Ir1 Ta1 in Pmma, (1 0 0) slab, film thickness 6.9 Å / DFT-HSE06 / work function φ: 4.66 eV
Ag4 In1 in R-3m, (10-11) slab, film thickness 10.3 Å / DFT (LDA) / work function φ: 4.42 eV
Au3 Ga1 Mg4 in P4/mmm, (1 1 0) slab, film thickness 4.6 Å / DFT-HSE06 / DOS within ~0.2 eV of EF: 0.294 states/eV per atom
Rh1 V15 in Pm-3m, W dopant on a vanadium site (site 4 of 4), site fraction 1/30 / SOGGA (remark: doubtful: it includes the strain energy of another functional's geometry) / substitutional energy: -0.03 eV